With r2SCAN meta-GGA, we obtain for the (11-20) surface of Hf2NbMoC4 (R3m) (8.0 Å film) a D(E) averaged from about 0.2 eV below to about 0.2 eV above EF of 0.326 states/eV per atom.

With HSEsol, we obtain for the (001) surface of MgScNi (Cmcm) (3.8 Å film) a D(E) averaged from about 0.2 eV below to about 0.2 eV above EF of 0.705 states/eV per atom.

Calculations on the (010) surface of MnFe3Co (Cmmm) (9.9 Å film) with DFT (PBEsol) yield a D(E) averaged from about 0.2 eV below to about 0.2 eV above EF of 1.101 states/eV per atom, a spin polarization near the Fermi level of 9.14 % and a maximum site-projected spin moment of 2.765 μ_B.

With HSE06 hybrid DFT, we obtain for a (001) thin film of LaIrGe2 (about 9 Å thick, with Cu for the outermost Ir) a D(E) averaged from about 0.2 eV below to about 0.2 eV above EF of 0.369 states/eV per atom.

With r2SCAN meta-GGA, we obtain for the (001) surface of Cs2HgBr (Cmcm) (10.3 Å film) a D(E) averaged from about 0.2 eV below to about 0.2 eV above EF of 0.489 states/eV per atom.

Calculations on C1b MnRhSb with PBEsol+SOC yield a D(E) averaged from about 0.2 eV below to about 0.2 eV above EF of 0.666 states/eV per atom, a maximum site-projected spin moment of 3.534 μ_B and a maximum absolute local orbital moment of 0.029 μ_B.

Calculations on 2H-TaS2 (P63/mmc) with rev-vdW-DF2 (remark: doubtful: the average over energy may be far from the value at the Fermi level itself, and can even change the other way) yield a D(E) averaged from about 0.2 eV below to about 0.2 eV above EF of 0.792 states/eV per atom.

Calculations on Co3Cu4 (R3m) with r2SCAN+rVV10 yield a D(E) averaged from about 0.2 eV below to about 0.2 eV above EF of 0.498 states/eV per atom, a spin polarization near the Fermi level of -45.76 % and a maximum site-projected spin moment of 1.924 μ_B.

With r2SCAN meta-GGA, we obtain for NiAgCu2 (R-3m) a D(E) averaged from about 0.2 eV below to about 0.2 eV above EF of 0.531 states/eV per atom, a Fermi velocity averaged over the Fermi surface of 5.530 10⁵ m/s, a Hill-averaged shear modulus GH of 52.47 GPa, an isotropic Young's modulus in the Voigt–Reuss–Hill (VRH) scheme of 141.2 GPa, a C11 of 247.9 GPa and a C12 of 117.5 GPa.

Calculations on VO2(R) with DFT (PBEsol) yield a D(E) averaged from about 0.2 eV below to about 0.2 eV above EF of 0.502 states/eV per atom, a spin polarization near the Fermi level of 82.11 % and a maximum site-projected spin moment of 0.860 μ_B.

Calculations on Nb3Te2 (I4/mmm) with r2SCAN+rVV10 yield a D(E) averaged from about 0.2 eV below to about 0.2 eV above EF of 0.467 states/eV per atom.

Calculations on the (100) surface of Co2PtSi2 (P4/mbm) (16.5 Å film) with HSE06 hybrid DFT (remark: doubtful: a missing or small moment may come from starting with too little spin, or none) yield a D(E) averaged from about 0.2 eV below to about 0.2 eV above EF of 0.458 states/eV per atom.

With mBEEF, we obtain for the (100) surface of CaZn2GaSi (I-4m2) (8.0 Å film) (remark: doubtful) a D(E) averaged from about 0.2 eV below to about 0.2 eV above EF of 0.279 states/eV per atom.

With r2SCAN meta-GGA, we obtain for the (010) surface of NbCoB2 (Pnma) (7.9 Å film) a D(E) averaged from about 0.2 eV below to about 0.2 eV above EF of 0.527 states/eV per atom.

With r2SCAN meta-GGA, we obtain for a (10-10) thin film of CuIn (about 11 Å thick) a D(E) averaged from about 0.2 eV below to about 0.2 eV above EF of 0.408 states/eV per atom.

Calculations on the (001) surface of RhPt2Bi4 (C2/m) (6.1 Å film) with vdW-DF2 (remark: doubtful) yield a D(E) averaged from about 0.2 eV below to about 0.2 eV above EF of 0.731 states/eV per atom.

With r2SCAN meta-GGA, we obtain for the (110) surface of LaPtGe3 (P2/m) (12.0 Å film) a D(E) averaged from about 0.2 eV below to about 0.2 eV above EF of 0.348 states/eV per atom.

With DFT-LDA, we obtain for the (010) surface of PdNi3 (C2/m) (5.2 Å film) a D(E) averaged from about 0.2 eV below to about 0.2 eV above EF of 1.984 states/eV per atom, a spin polarization near the Fermi level of -85.38 % and a maximum site-projected spin moment of 0.827 μ_B.

With optPBE-vdW, we obtain for the (11-20) surface of Sc4Pd2NiZn (R-3m) (4.6 Å film) a D(E) averaged from about 0.2 eV below to about 0.2 eV above EF of 1.049 states/eV per atom.

With v2-sregTM, we obtain for Mg2ScPd (F-43m) a D(E) averaged from about 0.2 eV below to about 0.2 eV above EF of 0.821 states/eV per atom and a Fermi velocity averaged over the Fermi surface of 3.698 10⁵ m/s.

Calculations on the (110) surface of InNiBi (F-43m) (4.5 Å film) with DFT (PBEsol) yield a D(E) averaged from about 0.2 eV below to about 0.2 eV above EF of 0.515 states/eV per atom.

With r2SCAN meta-GGA, we obtain for a (001) thin film of Au2Cu3Al2 (about 13 Å thick (on the ordered crystal's own axes), with Si for the outermost Al) a D(E) averaged from about 0.2 eV below to about 0.2 eV above EF of 0.396 states/eV per atom.

With DFT (PBEsol), we obtain for the (110) surface of Ba4CaZn (P4/mmm) (8.7 Å film) a D(E) averaged from about 0.2 eV below to about 0.2 eV above EF of 1.502 states/eV per atom.

Calculations on CoNi2Cu (R-3m) with r2SCAN meta-GGA yield a D(E) averaged from about 0.2 eV below to about 0.2 eV above EF of 0.849 states/eV per atom, a Fermi velocity averaged over the Fermi surface of 3.960 10⁵ m/s, a spin polarization near the Fermi level of -66.04 % and a maximum site-projected spin moment of 1.981 μ_B.